Relaxed structures from a DFT study of interstitial He at the Si core of the Lomer edge dislocation in SiC (F-43m)

They can include metastable forms and reference structures, such as a clean host or a free molecule. Learned potentials proposed many of the starting structures, and made any amorphous part.

The defect in the dipole's cell (C280HeSi280, charge -2), relaxed in r2SCAN:
561
Lattice="15.3561 -15.482 -1.5404 15.3562 15.482 1.5401 0 0 12.3218" pbc="T T T"
Si 15.316 -13.82 0
C 13.917 -12.652 0
C 16.971 -12.725 0.001
Si 15.752 -9.397 0.001
Si 18.832 -9.441 0.001
Si 12.74 -9.321 0
Si 9.729 -9.209 0
C 14.278 -8.267 0
C 17.315 -8.305 0.001
C 20.431 -8.349 0.002
C 8.186 -8.197 0
C 11.271 -8.21 0
Si 6.648 -5.166 0.002
Si 9.73 -5.165 0.002
Si 12.742 -5.074 0.002
Si 15.738 -4.989 0.001
Si 18.824 -4.949 0.001
Si 21.965 -4.884 0.001
Si 25.116 -4.883 0
C 8.188 -4.185 0.005
C 5.175 -4.065 0.004
C 11.202 -4.066 0.004
C 14.169 -3.909 0.001
C 17.219 -3.861 0.001
C 20.341 -3.792 0.001
C 26.746 -3.789 -0.001
C 23.542 -3.693 0
Si 7.04 -1.04 -0.002
Si 9.342 -1.039 -0.002
Si 4.177 -0.678 0.001
Si 12.206 -0.678 0.001
Si 1.125 -0.582 0
Si 15.255 -0.584 0
Si 18.356 -0.52 0.001
Si 28.731 -0.516 0
Si 21.548 -0.372 0.001
Si 25.534 -0.369 0
C 15.068 -14.905 1.541
Si 14.076 -11.565 1.54
Si 17.127 -11.631 1.541
C 18.761 -10.56 1.541
C 15.666 -10.49 1.541
C 12.678 -10.376 1.54
Si 8.187 -7.186 1.541
Si 11.275 -7.189 1.541
Si 14.292 -7.197 1.541
Si 17.329 -7.19 1.541
Si 20.435 -7.196 1.541
Si 23.542 -7.201 1.54
C 6.639 -6.181 1.542
C 9.736 -6.181 1.542
C 12.78 -6.122 1.541
C 15.79 -6.084 1.541
C 18.868 -6.074 1.541
C 21.988 -6.035 1.541
Si 8.19 -3.175 1.541
Si 5.251 -3.017 1.541
Si 11.13 -3.017 1.54
Si 14.047 -2.821 1.541
Si 17.099 -2.756 1.541
Si 20.255 -2.664 1.542
Si 26.828 -2.665 1.54
Si 23.538 -2.535 1.541
C 6.773 -2.05 1.54
C 9.606 -2.05 1.54
C 3.93 -1.76 1.541
C 12.451 -1.761 1.54
C 15.47 -1.672 1.54
C 18.565 -1.614 1.541
C 28.527 -1.61 1.54
C 21.775 -1.482 1.541
C 25.314 -1.479 1.54
Si 6.239 1.439 1.541
Si 10.145 1.436 1.54
Si 3.051 1.599 1.541
Si 13.328 1.597 1.538
Si 16.414 1.66 1.54
Si 19.432 1.756 1.54
Si 27.65 1.758 1.54
Si 22.251 2.082 1.541
Si 24.831 2.083 1.54
C 8.185 2.417 1.541
C 4.781 2.656 1.541
C 11.596 2.658 1.538
C 14.761 2.759 1.538
C 17.812 2.83 1.539
C 20.699 3.046 1.541
C 26.386 3.047 1.54
C 23.542 3.32 1.541
Si 9.754 5.95 1.541
Si 6.62 5.951 1.543
Si 12.898 6.04 1.539
Si 15.977 6.083 1.539
Si 18.989 6.159 1.54
Si 21.999 6.272 1.541
C 8.187 7.114 1.541
C 11.299 7.135 1.54
C 14.415 7.18 1.539
C 17.451 7.217 1.54
C 20.458 7.273 1.541
Si 18.992 10.407 1.542
Si 12.906 10.533 1.54
Si 15.995 10.493 1.54
C 14.515 11.624 1.54
C 17.565 11.575 1.541
Si 15.316 -13.82 3.081
C 13.917 -12.652 3.081
C 16.971 -12.725 3.081
Si 15.752 -9.398 3.081
Si 18.832 -9.441 3.081
Si 12.74 -9.321 3.08
Si 9.729 -9.21 3.081
C 14.279 -8.267 3.081
C 17.315 -8.305 3.081
C 20.431 -8.349 3.08
C 8.186 -8.199 3.081
C 11.271 -8.211 3.08
Si 6.649 -5.164 3.081
Si 9.729 -5.163 3.08
Si 12.74 -5.072 3.08
Si 15.738 -4.989 3.081
Si 18.824 -4.949 3.082
Si 21.965 -4.884 3.081
Si 25.116 -4.883 3.08
C 8.188 -4.18 3.08
C 5.178 -4.061 3.081
C 11.199 -4.061 3.08
C 14.168 -3.909 3.081
C 17.218 -3.861 3.081
C 20.341 -3.792 3.082
C 26.746 -3.789 3.08
C 23.542 -3.693 3.081
Si 7.041 -1.038 3.08
Si 9.341 -1.038 3.08
Si 4.18 -0.676 3.081
Si 12.204 -0.676 3.08
Si 1.126 -0.582 3.081
Si 15.254 -0.584 3.08
Si 18.356 -0.52 3.081
Si 28.732 -0.516 3.08
Si 21.548 -0.372 3.081
Si 25.534 -0.369 3.081
C 5.899 0.377 3.081
C 10.481 0.377 3.079
C 2.8 0.515 3.081
C 13.579 0.515 3.078
C 16.666 0.576 3.08
C 19.759 0.673 3.08
C 27.328 0.675 3.081
C 22.723 1.067 3.081
C 24.362 1.068 3.081
Si 8.187 3.586 3.08
Si 4.911 3.766 3.082
Si 11.466 3.766 3.078
Si 14.603 3.851 3.079
Si 17.651 3.915 3.08
Si 20.604 4.096 3.081
Si 26.478 4.098 3.08
Si 23.541 4.284 3.081
C 6.595 4.787 3.081
C 9.778 4.787 3.079
C 12.969 4.924 3.078
C 16.063 4.993 3.079
C 19.05 5.106 3.08
C 22.011 5.267 3.081
C 25.073 5.267 3.08
Si 11.294 8.285 3.079
Si 14.402 8.291 3.079
Si 17.439 8.284 3.081
Si 20.456 8.292 3.081
C 9.742 9.449 3.08
C 12.863 9.411 3.08
C 15.942 9.401 3.08
C 18.951 9.361 3.082
Si 14.633 12.725 3.08
Si 17.689 12.66 3.081
C 16.267 13.812 3.08
C 15.068 -14.905 4.621
Si 14.076 -11.565 4.621
Si 17.126 -11.631 4.621
C 18.76 -10.56 4.622
C 15.665 -10.49 4.621
C 12.678 -10.376 4.621
Si 8.187 -7.186 4.62
Si 11.275 -7.189 4.62
Si 14.292 -7.197 4.62
Si 17.329 -7.19 4.622
Si 20.435 -7.197 4.621
Si 23.542 -7.201 4.62
C 6.639 -6.181 4.619
C 9.736 -6.181 4.619
C 12.78 -6.122 4.619
C 15.79 -6.084 4.621
C 18.868 -6.075 4.622
C 21.988 -6.036 4.621
Si 8.19 -3.175 4.62
Si 5.251 -3.017 4.62
Si 11.13 -3.017 4.62
Si 14.047 -2.821 4.621
Si 17.099 -2.756 4.622
Si 20.255 -2.665 4.622
Si 26.828 -2.665 4.62
Si 23.538 -2.535 4.621
C 6.773 -2.05 4.621
C 9.606 -2.05 4.62
C 3.93 -1.76 4.62
C 12.451 -1.761 4.619
C 15.47 -1.672 4.621
C 18.565 -1.614 4.621
C 28.527 -1.61 4.62
C 21.775 -1.482 4.622
C 25.314 -1.479 4.621
Si 6.239 1.439 4.62
Si 10.145 1.436 4.619
Si 3.051 1.599 4.622
Si 13.328 1.597 4.619
Si 16.414 1.66 4.62
Si 19.432 1.756 4.621
Si 27.65 1.758 4.621
Si 22.251 2.082 4.622
Si 24.831 2.083 4.621
C 8.185 2.417 4.619
C 4.781 2.656 4.622
C 11.596 2.658 4.618
C 14.761 2.759 4.619
C 17.812 2.83 4.62
C 20.698 3.046 4.621
C 26.386 3.047 4.62
C 23.542 3.32 4.621
Si 9.753 5.95 4.618
Si 6.62 5.951 4.619
Si 12.898 6.04 4.618
Si 15.977 6.083 4.619
Si 18.988 6.159 4.621
Si 21.999 6.271 4.621
C 8.187 7.114 4.62
C 11.299 7.135 4.618
C 14.414 7.18 4.619
C 17.451 7.216 4.62
C 20.458 7.271 4.621
Si 18.994 10.409 4.621
Si 12.906 10.533 4.62
Si 15.996 10.493 4.62
C 14.515 11.624 4.62
C 17.566 11.575 4.621
Si 8.187 3.606 6.149
Si 15.315 -13.82 6.161
C 13.917 -12.652 6.161
C 16.968 -12.725 6.162
Si 15.752 -9.397 6.161
Si 18.832 -9.441 6.162
Si 12.74 -9.321 6.161
Si 9.729 -9.209 6.161
C 14.278 -8.267 6.161
C 17.315 -8.305 6.162
C 20.431 -8.35 6.161
C 8.186 -8.197 6.161
C 11.271 -8.21 6.161
Si 6.648 -5.166 6.159
Si 9.73 -5.165 6.158
Si 12.742 -5.074 6.159
Si 15.738 -4.989 6.161
Si 18.825 -4.95 6.162
Si 21.966 -4.884 6.162
Si 25.116 -4.883 6.161
C 8.188 -4.185 6.156
C 5.175 -4.065 6.157
C 11.202 -4.066 6.157
C 14.169 -3.909 6.161
C 17.219 -3.861 6.162
C 20.341 -3.792 6.162
C 26.746 -3.789 6.16
C 23.542 -3.693 6.161
Si 7.04 -1.04 6.162
Si 9.342 -1.039 6.162
Si 4.177 -0.678 6.16
Si 12.207 -0.678 6.159
Si 1.125 -0.583 6.161
Si 15.255 -0.584 6.161
Si 18.356 -0.52 6.162
Si 28.731 -0.516 6.161
Si 21.548 -0.372 6.162
Si 25.534 -0.369 6.161
C 5.893 0.373 6.158
C 10.487 0.372 6.156
C 2.799 0.515 6.162
C 13.581 0.515 6.159
C 16.667 0.576 6.16
C 19.76 0.673 6.161
C 27.328 0.675 6.161
C 22.723 1.067 6.162
C 24.362 1.068 6.161
Si 4.909 3.767 6.16
Si 11.467 3.768 6.157
Si 14.604 3.851 6.159
Si 17.652 3.915 6.16
Si 20.604 4.096 6.162
Si 26.478 4.098 6.161
Si 23.541 4.284 6.161
C 6.591 4.794 6.157
C 9.781 4.794 6.155
C 12.97 4.925 6.158
C 16.064 4.994 6.159
C 19.051 5.106 6.161
C 22.011 5.267 6.162
C 25.073 5.267 6.161
Si 11.293 8.284 6.159
Si 14.401 8.291 6.159
Si 17.439 8.284 6.16
Si 20.456 8.292 6.16
C 9.742 9.448 6.16
C 12.862 9.41 6.16
C 15.941 9.4 6.16
C 18.951 9.361 6.16
Si 14.633 12.725 6.16
Si 17.689 12.66 6.16
C 16.267 13.812 6.161
C 15.068 -14.905 7.702
Si 14.076 -11.564 7.702
Si 17.125 -11.63 7.702
C 18.759 -10.56 7.702
C 15.665 -10.49 7.702
C 12.677 -10.376 7.701
Si 8.187 -7.185 7.701
Si 11.275 -7.188 7.701
Si 14.292 -7.196 7.701
Si 17.329 -7.19 7.702
Si 20.435 -7.197 7.702
Si 23.542 -7.202 7.701
C 6.639 -6.178 7.701
C 9.735 -6.179 7.701
C 12.78 -6.121 7.7
C 15.79 -6.084 7.702
C 18.868 -6.075 7.702
C 21.988 -6.036 7.702
Si 8.19 -3.184 7.695
Si 5.245 -3.025 7.697
Si 11.136 -3.025 7.697
Si 14.048 -2.822 7.701
Si 17.1 -2.757 7.702
Si 20.255 -2.665 7.703
Si 26.828 -2.665 7.701
Si 23.538 -2.535 7.702
C 6.767 -2.067 7.691
C 9.612 -2.067 7.691
C 3.929 -1.761 7.701
C 12.451 -1.762 7.7
C 15.471 -1.672 7.701
C 18.565 -1.614 7.702
C 28.527 -1.61 7.701
C 21.775 -1.482 7.702
C 25.314 -1.48 7.701
Si 6.222 1.441 7.691
Si 10.164 1.437 7.69
Si 3.047 1.598 7.702
Si 13.332 1.597 7.699
Si 16.415 1.66 7.701
Si 19.432 1.756 7.701
Si 27.65 1.758 7.701
Si 22.251 2.082 7.702
Si 24.831 2.083 7.701
C 8.184 2.464 7.673
C 4.772 2.657 7.702
C 11.605 2.659 7.698
C 14.764 2.759 7.699
C 17.813 2.83 7.7
C 20.699 3.046 7.702
C 26.385 3.047 7.701
C 23.542 3.32 7.702
Si 9.753 5.95 7.698
Si 6.62 5.951 7.7
Si 12.899 6.04 7.699
Si 15.978 6.083 7.7
Si 18.989 6.159 7.701
Si 21.999 6.272 7.702
C 8.187 7.114 7.7
C 11.299 7.134 7.699
C 14.415 7.18 7.699
C 17.451 7.217 7.701
C 20.458 7.273 7.701
Si 18.992 10.407 7.699
Si 12.906 10.533 7.7
Si 15.995 10.492 7.7
C 14.515 11.624 7.701
C 17.565 11.575 7.701
Si 15.315 -13.82 9.241
C 13.917 -12.652 9.242
C 16.968 -12.725 9.242
Si 15.751 -9.397 9.242
Si 18.831 -9.441 9.243
Si 12.74 -9.32 9.241
Si 9.729 -9.209 9.242
C 14.278 -8.266 9.242
C 17.315 -8.305 9.242
C 20.431 -8.35 9.243
C 8.186 -8.197 9.242
C 11.271 -8.209 9.241
Si 6.648 -5.164 9.241
Si 9.73 -5.163 9.241
Si 12.742 -5.074 9.241
Si 15.738 -4.989 9.242
Si 18.825 -4.95 9.243
Si 21.966 -4.884 9.242
Si 25.116 -4.883 9.241
C 8.188 -4.181 9.241
C 5.175 -4.063 9.242
C 11.202 -4.064 9.241
C 14.169 -3.909 9.242
C 17.219 -3.861 9.242
C 20.341 -3.792 9.242
C 26.746 -3.789 9.241
C 23.542 -3.693 9.242
Si 7.032 -1.085 9.241
Si 9.35 -1.085 9.241
Si 4.182 -0.678 9.242
Si 12.201 -0.678 9.241
Si 1.126 -0.583 9.241
Si 15.254 -0.584 9.241
Si 18.356 -0.52 9.242
Si 28.732 -0.517 9.241
Si 21.548 -0.372 9.242
Si 25.534 -0.369 9.242
C 5.91 0.363 9.242
C 10.471 0.362 9.24
C 2.802 0.514 9.242
C 13.578 0.514 9.239
C 16.666 0.576 9.241
C 19.76 0.673 9.241
C 27.328 0.675 9.242
He 8.19 0.977 9.241
C 22.723 1.066 9.242
C 24.362 1.067 9.242
Si 8.187 3.61 9.241
Si 4.908 3.767 9.242
Si 11.468 3.767 9.239
Si 14.605 3.851 9.24
Si 17.652 3.915 9.241
Si 20.605 4.096 9.242
Si 26.478 4.098 9.241
Si 23.541 4.285 9.242
C 6.59 4.794 9.242
C 9.782 4.793 9.24
C 12.97 4.925 9.239
C 16.064 4.994 9.24
C 19.051 5.107 9.241
C 22.011 5.268 9.242
C 25.073 5.268 9.241
Si 11.293 8.284 9.24
Si 14.401 8.291 9.24
Si 17.44 8.284 9.241
Si 20.456 8.293 9.241
C 9.742 9.448 9.241
C 12.862 9.41 9.24
C 15.941 9.401 9.241
C 18.951 9.362 9.241
Si 14.633 12.725 9.241
Si 17.689 12.66 9.241
C 16.266 13.812 9.241
C 15.068 -14.905 10.782
Si 14.076 -11.565 10.782
Si 17.126 -11.63 10.782
C 18.76 -10.56 10.783
C 15.665 -10.49 10.782
C 12.677 -10.376 10.782
Si 8.187 -7.185 10.782
Si 11.275 -7.188 10.782
Si 14.292 -7.196 10.782
Si 17.329 -7.19 10.783
Si 20.435 -7.197 10.783
Si 23.542 -7.201 10.782
C 6.639 -6.178 10.782
C 9.735 -6.179 10.782
C 12.78 -6.121 10.782
C 15.79 -6.084 10.782
C 18.868 -6.075 10.783
C 21.988 -6.036 10.783
Si 8.19 -3.184 10.788
Si 5.245 -3.025 10.786
Si 11.136 -3.025 10.785
Si 14.048 -2.822 10.782
Si 17.1 -2.757 10.783
Si 20.255 -2.665 10.783
Si 26.828 -2.665 10.781
Si 23.538 -2.535 10.782
C 6.767 -2.067 10.792
C 9.612 -2.068 10.791
C 3.929 -1.761 10.782
C 12.451 -1.762 10.782
C 15.471 -1.672 10.782
C 18.565 -1.614 10.782
C 28.527 -1.61 10.781
C 21.775 -1.482 10.782
C 25.314 -1.48 10.782
Si 6.222 1.441 10.792
Si 10.163 1.438 10.791
Si 3.047 1.599 10.782
Si 13.332 1.597 10.78
Si 16.415 1.66 10.781
Si 19.433 1.756 10.782
Si 27.65 1.758 10.782
Si 22.251 2.082 10.782
Si 24.831 2.083 10.782
C 8.184 2.464 10.808
C 4.772 2.657 10.783
C 11.605 2.659 10.779
C 14.764 2.759 10.78
C 17.813 2.83 10.781
C 20.699 3.046 10.782
C 26.385 3.047 10.781
C 23.542 3.32 10.782
Si 9.753 5.95 10.782
Si 6.62 5.951 10.784
Si 12.899 6.04 10.78
Si 15.978 6.083 10.78
Si 18.989 6.16 10.782
Si 21.999 6.272 10.782
C 8.187 7.114 10.782
C 11.299 7.134 10.781
C 14.415 7.18 10.78
C 17.452 7.217 10.781
C 20.458 7.273 10.782
Si 18.992 10.407 10.782
Si 12.906 10.533 10.781
Si 15.995 10.492 10.781
C 14.515 11.624 10.781
C 17.565 11.575 10.782
C 5.893 0.373 12.326
C 10.487 0.372 12.324
C 2.799 0.515 12.323
C 13.581 0.515 12.32
C 16.667 0.576 12.321
C 19.76 0.673 12.321
C 27.328 0.675 12.322
C 22.723 1.066 12.323
C 24.362 1.067 12.322
Si 8.187 3.606 12.333
Si 4.909 3.768 12.325
Si 11.467 3.768 12.321
Si 14.604 3.851 12.32
Si 17.652 3.915 12.321
Si 20.604 4.096 12.322
Si 26.478 4.098 12.322
Si 23.541 4.285 12.322
C 6.591 4.794 12.327
C 9.781 4.794 12.325
C 12.97 4.925 12.32
C 16.064 4.994 12.32
C 19.051 5.107 12.322
C 22.011 5.268 12.322
C 25.073 5.268 12.322
Si 11.293 8.284 12.321
Si 14.401 8.291 12.321
Si 17.44 8.284 12.322
Si 20.456 8.293 12.322
C 9.742 9.448 12.322
C 12.862 9.41 12.321
C 15.941 9.401 12.321
C 18.951 9.362 12.322
Si 14.633 12.725 12.321
Si 17.689 12.66 12.322
C 16.266 13.812 12.322
